First-principles data

Within HSE06@PBE, an atomically thin sheet of ordered SnS1.25Se0.75 in P3m1 (2L) (remark: doubtful) is found to have a VBM depth below vacuum of 6.49 eV.

A sheet of Ga4Se3S in Cm (1 layer) was studied in rev-vdW-DF2 (remark: doubtful), where its VBM depth below vacuum equals 6.07 eV.

the Cd2MgC3N6 (0 1 0) surface in C2/m (15.5-Å-thick slab) was studied in LDA, where its VBM depth below vacuum equals 5.27 eV.

An atomically thin sheet of monoclinic GaTe (2L) was studied in PBE+D3(BJ), where its VBM depth below vacuum equals 4.84 eV. In the lab, GaTe (C2/m) shows an ionisation energy of 4.95 eV.

Within revPBE, the Cd2As3I (0 0 1) surface in C2/c (11.7-Å-thick slab) is found to have a VBM depth below vacuum of 4.68 eV.

The (100) surface of InBiGaAlSb4 in I-4 (6.4 Å film) was studied in r²SCAN, where its VBM depth below vacuum equals 4.96 eV.

An atomically thin sheet of ZrSSe in C2/m (1L) was studied in HSE06@PBE, where its VBM depth below vacuum equals 6.35 eV.

An atomically thin sheet of WSSe in P-3m1 (4L) was studied in PBE+D3(BJ), where its VBM depth below vacuum equals 5.15 eV.

Within PBE, the (100) surface of InGaSeTe in C2 (12.7 Å film) is found to have a VBM depth below vacuum of 5.09 eV.

Within AM05, an atomically thin sheet of Al2In2Se3Te3 (remark: doubtful) is found to have a VBM depth below vacuum of 5.24 eV.

Within PBEsol, the α-LiSiNO (1 0 0) surface (10.5-Å-thick slab) is found to have a VBM depth below vacuum of 6.02 eV.

the ordered Ga0.5Al0.5N (11-20) surface in R3m (7.8-Å-thick slab) was studied in r²SCAN, where its VBM depth below vacuum equals 5.76 eV.